DFT results

According to r²SCAN, a (1 0 1)-oriented surface of AgGa₆Sr (space group P4/mmm, no. 123) (terminated by half a layer of Sr, with Ga beneath) has an E_vac − E_F of 3.5 eV.
At the r²SCAN level, the (10-10) surface of Ni2Ta9S6 (space group P-62m) (ending in Ta over TaS) shows an E_vac − E_F of 3.4 eV.
At the r²SCAN level, a (0 0 1)-oriented surface of Al₄AuCu (space group P4/mmm, no. 123) (Au-terminated, with 2 Al beneath) shows an E_vac − E_F of 4.1 eV.
According to r²SCAN, a (1 1 0)-oriented surface of B₃CoV (space group Cmcm, no. 63) (V-terminated, with Co beneath) has an E_vac − E_F of 4.3 eV.
At the r²SCAN level, a (0 0 1)-oriented surface of Al₂CoFe (space group I4/mmm, no. 139) (FeCo-terminated, with 2 Al beneath) shows an E_vac − E_F of 4.0 eV.
According to r²SCAN, a (101̄1)-oriented surface of CoPdSb₂ (space group P3̄m1, no. 164) (terminated by half a layer of Co, with Sb beneath) has an E_vac − E_F of 4.3 eV.
According to r²SCAN, a (1 1 1)-oriented surface of AuCu₄Tb (space group F4̄3m, no. 216) (terminated by 3 Cu, with Au beneath) has an E_vac − E_F of 4.2 eV.
At the r²SCAN level, a (0001)-oriented surface of Rh₃ScSi₇ (space group R3̄c, no. 167) (terminated by 3 Si, with Rh₃Si beneath) shows an E_vac − E_F of 5.0 eV.
At the r²SCAN level, a (112̄1)-oriented surface of LaNiZn (space group P6̄2m, no. 189) (terminated by half a layer of Zn, with Ni beneath) shows an E_vac − E_F of 3.3 eV.
At the r²SCAN level, the (101) surface of Mn3FeCo4 (space group P4/mmm) (ending in half a plane of Fe over Co) shows an E_vac − E_F of 3.9 eV.
According to r²SCAN, a (0 0 1)-oriented surface of AgSc₃Zn₂ (space group P4/mmm, no. 123) (Ag-terminated, with Sc beneath) has an E_vac − E_F of 4.2 eV.
At the r²SCAN level, a (011̄2)-oriented surface of shandite Co₃In₂S₂ (CoIn₂-terminated, with S beneath) shows an E_vac − E_F of 4.3 eV.